Calculated properties

Au4Br3Cl (Imm2)
functional: HSE06
remark: doubtful: it includes the strain energy of another functional's geometry
enthalpy of mixing ΔH_mix from the I41/amd end members AuCl and AuBr: 0.806 meV/atom

tetragonal Au2BrCl (#109)
functional: HSE06+D3(BJ)-ATM
remark: doubtful: it includes the strain energy of another functional's geometry
enthalpy of mixing ΔH_mix from the I41/amd end members AuCl and AuBr: -1.362 meV/atom